DFT results

Crystal; Space group; System; Method; Remark; Result
La2Si3N4O3 (100) surface; No. 113; slab thickness = 7.8 Å; vdW-DF-cx; doubtful: it includes the strain energy of another functional's geometry; surface energy σ 2.48 J/m2
NbWMo2S8; No. 156; neutral W antisite on the Mo site (site 2 of 2), 36-atom host supercell, chemical potentials taken from the elemental phases; PBE+D3(BJ); -; formation energy E_f 0.16 eV